DFT results

Crystal, System, Functional, Remark, Shortest adsorbate-surface Ti(ads)···H(surf) contact (non-bonded) [Å], Largest Δd(I-Ti) on adsorption [Å]
"TiI4 adsorbed on Si0.5Ge0.5(100)-(2×1), with one H on each dimer atom", "coverage 0.82 per nm², intact", r2SCAN+rVV10, one random arrangement of the alloy, 3.20, 0.006